Q: What does HSE06+D3 give for KLuMgS3 (potassium lutetium magnesium sulfide) (Cmcm)?
A: The calculated minimum vertical gap between the valence and conduction bands is 3.97 eV, the mass per unit volume is 3.94 g/cc and the energy above the convex hull of competing phases is 124 meV per atom.

Task: estimate the HSE result for LiTi2N3 (lithium titanium nitride) (Immm).
Answer: calculated minimum vertical gap between the valence and conduction bands 1.79 eV